PBEsol gives Zn at the Σ5 (310)[001] symmetric tilt grain boundary of Al (fcc) (0.99 solute atoms/nm²) (remark: the same calculation in r2SCAN missed its lab check) a ΔE_seg of the lowest-energy segregation site vs. the most stable bulk Al site (negative = favourable) of -0.15 eV.